First-principles data

## SrYPt2Zn in #22
HSE06 hybrid DFT results
mean atomic volume: 23.2 Å³ per atom

## InAl3P2Sb2 in Cm
HSEsol+SOC results
mean atomic volume: 25.2 Å³ per atom

## Cd7STe6 in R-3m
PET-OMAD-S (machine-learned potential) results
mean atomic volume: 25.8 Å³ per atom

## dihafnium nitride in #166
SevenNet-0 (machine-learned potential) results
mean atomic volume: 15.5 Å³ per atom